Simulation summary

Compound; Space group; System; Theory; Result
MnVP₂; Pmn2₁, No. 31; -; DFT-LDA; density of electronic states g(E) within roughly 0.2 eV on either side of the Fermi level 0.752 states/eV per atom
MnSi; Pm-3m; -; DFT-LDA; "density of electronic states g(E) within roughly 0.2 eV on either side of the Fermi level 0.897 states/eV per atom; Fermi velocity averaged over the Fermi surface 4.289 10⁵ m/s"
CoAgSn₂; Pmn2₁, No. 31; -; DFT (PBEsol); density of electronic states g(E) within roughly 0.2 eV on either side of the Fermi level 0.584 states/eV per atom
ZrHf₂NbSi₄; Pmmm, No. 47; -; DFT (PBE); density of electronic states g(E) within roughly 0.2 eV on either side of the Fermi level 0.511 states/eV per atom
Fe₅Pt₃Ni₂; P4/mmm, No. 123; +0.75% uniaxial strain parallel to [100]; DFT (PBEsol); "density of electronic states g(E) within roughly 0.2 eV on either side of the Fermi level 0.716 states/eV per atom; electron spin polarization in an energy window around E_F -47.42 %; largest on-site spin moment 2.777 μB; energy relative to the unstrained structure 0.617 meV per atom; uniaxial stress (tension positive) 2.191 GPa"
ordered TiSi₀.₇₅Ge₀.₂₅; P2/m, No. 10; -; r2SCAN meta-GGA; density of electronic states g(E) within roughly 0.2 eV on either side of the Fermi level 0.492 states/eV per atom
Na₂MnNiO₄; I-4m2, No. 119; -1.6% equibiaxial strain in (100); DFT (PBEsol); "density of electronic states g(E) within roughly 0.2 eV on either side of the Fermi level 0.260 states/eV per atom; electron spin polarization in an energy window around E_F 24.28 %; largest on-site spin moment 3.260 μB; energy relative to the unstrained structure 4.441 meV per atom; half-trace of the in-plane stress tensor (compression negative) -4.436 GPa"
GeSSe; P3m1; -2% uniaxial strain along [11-20]; r2SCAN+rVV10; density of electronic states g(E) within roughly 0.2 eV on either side of the Fermi level 0.165 states/eV per atom